Calculated properties

Formula & Space group & Case & Theory & Remark & Result \\
\hline
triclinic Nb$_{2}$AlTiC$_{4}$ & P$\bar{1}$ & Vac$_{Ti}^{0}$, 32-atom cell & DFT (r2SCAN) & - & D(E) averaged from about 0.4 eV below to about 0.4 eV above E$_{F}$ 0.249 states/eV per atom \\
hexagonal Rh$_{3}$W & P6$_{3}$/mmc & - & HSE03 & doubtful: the average over energy may be far from the value at the Fermi level itself, and can even change the other way & D(E) averaged from about 0.4 eV below to about 0.4 eV above E$_{F}$ 0.597 states/eV per atom \\
cubic Mn$_{4}$TiSc & F$\bar{4}$3m & - & DFT (PBEsol) & - & D(E) averaged from about 0.4 eV below to about 0.4 eV above E$_{F}$ 1.219 states/eV per atom; near-E$_{F}$ spin polarization 18.10 %; maximum local spin moment 0.425 Bohr magnetons \\
Pd2AuSi4 & R-3m & neutral Si-on-Au antisite, 28-atom cell & DFT (PBEsol) & - & D(E) averaged from about 0.4 eV below to about 0.4 eV above E$_{F}$ 0.311 states/eV per atom \\